{"formula": "YLu2ScO6", "sg": "R3", "case": "+0.5% biaxial strain in the (11-20) plane", "xc": "DFT (r2SCAN)", "strain-induced change in total energy [meV atom⁻¹]": 0.328, "average of the two in-plane principal stresses (tension taken as positive) [GPa]": 1.227}
{"formula": "SnNbH₄", "sg": "R3̄m", "xc": "PET-OMat-S (machine-learned potential)", "shear modulus (VRH average) [GPa]": 18.31, "Young's modulus (Voigt–Reuss–Hill average) [GPa]": 51.46, "elastic stiffness coefficient c11 [GPa]": 186.0, "elastic stiffness coefficient c12 [GPa]": 92.71, "elastic stiffness coefficient c13 [GPa]": 35.84, "elastic stiffness coefficient c33 [GPa]": 138.4}
{"formula": "TaNb3P4", "sg": "C2", "xc": "MACE-MPA-0 (machine-learned potential)", "B0 [GPa]": 207}
{"formula": "t-HfO₂", "case": "+2% biaxial strain in the (001) plane, other dimensions held", "xc": "GW (G₀W₀@PBE)", "theoretical bandgap energy [eV]": 5.77, "observed": "unstrained HfO2 (phase not stated): band gap 5.6 eV"}
{"formula": "Ga₂TeSe", "sg": "P3m1", "case": "+1.6% biaxial strain in the (0001) plane", "xc": "PBE+D3(BJ)", "remark": "without LO-TO splitting", "highest Γ-point phonon frequency [1/cm]": 287}
{"formula": "Ga₄PSb₃", "sg": "Amm2", "xc": "DFT (LDA)", "remark": "doubtful: it includes the strain energy of another functional's geometry", "enthalpy of formation [eV/atom]": -0.14}
{"formula": "AgAu₂In", "sg": "F4̄3m", "case": "on the lattice of AgCu2In", "xc": "DFT-PBEsol", "mean NN distance [Å]": 2.699, "mean bond length between the Au site and its 8 nearest neighbours [Å]": 2.699}
{"formula": "HfSnS4", "sg": "R-3m", "xc": "DFT (LDA)", "D(E) averaged from about 0.2 eV below to about 0.2 eV above EF [states/eV per atom]": 0.569}